Calculated properties

- W-site Al at the commensurate tetragonal WSi2(110)/TiN(111) heterointerface, Ti-terminated on the TiN side, one impurity atom per 0.71 nm², near-coincidence match of 4:9 surface cells, in-plane rotation 0.2°, misfit accommodated by straining TiN 1.2% and 0.4%: DFT-r2SCAN (remark: not checked against measurements; an idealized interface, with no sites tried inside the TiN; the conductor would break within itself first) free-surface segregation energy from a substitutional site in bulk WSi2 (negative if bound) (solute on the WSi2 fracture surface) -3.61 eV
- S substituting for W at the coincidence interface of tetragonal WSi2(110) with Ta-terminated WC-type TaN(0001), one solute atom per 0.71 nm², matched at 4:9 surface cells, rotated by 0.2°, TaN strained by 3.1% and 2.3%: DFT-r2SCAN (remark: not checked against measurements; an idealized interface, with no sites tried inside the TaN; the host has moments that may be an artifact; the conductor would break within itself first) free-surface segregation energy from a substitutional site in bulk WSi2 (negative if bound) (solute on the WSi2 fracture surface) -6.69 eV